Calculated properties

r2SCAN with HSE06's shift gives amorphous Sb29Ge23S24Se24 (remark: a learned potential made the glass; this method failed a lab check: Tauc gap, between like materials) a theoretical Tauc gap of 0.938 eV.

r²SCAN gives a-(Hf0.68Zr0.19Si0.13)O2 (remark: a learned potential made the glass) a static dielectric constant of 18.2.

HSE06 predicts that amorphous arsenic-selenium (26 at.% As and 74 at.% Se) (remark: a learned potential made the glass) has a theoretical gap without tail states of 2.10 eV.

r2SCAN+rVV10 predicts that a-GeSb6Te3 (remark: a learned potential made the glass) has a density of 6.010 g/cm³, a Young's modulus of 28.2 GPa, a mean coordination of 2.95 and a formation energy of 0.0848 eV/atom.